Simulation summary

LaBi3S6 (P21/m) by r²SCAN+rVV10 → single-crystal elastic constant C44 14.0 GPa, single-crystal elastic constant C55 13.5 GPa, single-crystal elastic constant C66 28.8 GPa, single-crystal elastic constant C15 1.1 GPa, single-crystal elastic constant C25 3.3 GPa, single-crystal elastic constant C35 -2.9 GPa
La2Pd3Ag6 (P-62m) by r2SCAN → Ag 4d orbital occupancy per atom 9.8, Ag 4d-band center vs. EF (occupied states) -4.83 eV
ScTlSiS4 (P2_1/m) by r²SCAN + SOC → valence-band spin splitting 0.00 meV, k-linear spin-splitting coefficient of the valence band 0.00 eV Å, SOC-induced conduction-band spin splitting 0.00 meV, k-linear conduction-band spin-splitting coefficient 0.00 eV Å
PtRhLa4 (P2_1/m) by r2SCAN → R(450 nm) 47 %, R(550 nm) 55 %, R(633 nm) 59 %, R(650 nm) 60 %
Ti3PtSe6 (R-3) by r2SCAN → Ti–Se nearest-neighbor distance 2.56 Å, Pt–Se nearest-neighbor distance 2.60 Å
CaAl3Ge (I4mm) by r2SCAN → Im ε_inter at ħω = 3 eV 21, Im ε_inter at ħω = 5 eV 5.4
Y5RuCu4 (P4/mmm) by r2SCAN → CIE L* 74, a* value 0.00, color parameter b* 9, chroma (C*ab) 9
CoCu2Al3 (P4/mmm) by r2SCAN → principal component of the electric field gradient at the cobalt site 0.82 ×10²¹ V/m², η of the EFG at Co 0.00, absolute value of the nuclear quadrupole coupling constant of cobalt 8.31 MHz, highest-frequency Co NQR line 1.78 MHz, principal component of the electric field gradient at the copper site -1.08 ×10²¹ V/m², η of the EFG at Cu 0.00